With transition-state theory on HSE06-D3(BJ)//r²SCAN+rVV10, we obtain for the reaction C2H5* + H2O → C2H6O + H* at a full inhibitor layer of iodoethane (bound by EtI → C2H5* + I*; 1.7 per nm²) on amorphous HfO2 with 6.7×10¹⁴ OH/cm² (lateral cell area 1.19 nm², under 10 Pa of gas) (remark: r2SCAN+rVV10 missed its lab check on layers' densities and losses; one patch of a glass that a learned potential made; other bonds change too) a log₁₀ of the net reaction rate per surface site (s⁻¹) at 150 °C, side reactions ignored of -16.3, a log₁₀ of the net reaction rate per surface site (s⁻¹) at 250 °C, side reactions ignored of -13.0, a log₁₀ of the net reaction rate per surface site (s⁻¹) at 350 °C, side reactions ignored of -10.8 and a log₁₀ of the net reaction rate per surface site (s⁻¹) at 450 °C, side reactions ignored of -9.2.
With transition-state theory on rev-vdW-DF2//r²SCAN+rVV10, we obtain for Mo(CO)6 adsorbed on a full inhibitor layer of N,N-dimethylaniline (bound by PhNMe2 → C8H10N* + ½ H2; 2.2 per nm²), less one molecule per cell, on pristine (100) surface of TiN (lateral cell area 1.78 nm², under 10 Pa of gas) (remark: not checked against measurements; its electronic state is in doubt; with estimated vibrations) a lg θeq for molecular adsorption at 250 °C, with no reactions considered of -3.5.